low-density non-crystalline InGaZnO4 (mass density 5.24 g/cm³), In atom (neighbours O at 2.06, 2.12, 2.13, 2.24, 2.27 and 2.60 Å; nearest metal Ga at 3.11 Å; 4.0 Å from the defect) at an O vacancy holding one H (charge 0; as H on metal; the missing O was bonded to 2 Ga and 1 Zn; nearest metals Ga at 1.8 Å, Ga at 2.0 Å, Zn at 2.3 Å, In at 3.4 Å and In at 3.9 Å) by HSE06 on r2SCAN geometries (remark: a learned potential made the glass; it may ionize in a larger cell; this form is never the stable one in HSE06) -> net s spin on the atom (in its PAW sphere) 0.003 electrons, net p spin on the atom (in its PAW sphere) 0.000 electrons, net d spin on the atom (in its PAW sphere) 0.000 electrons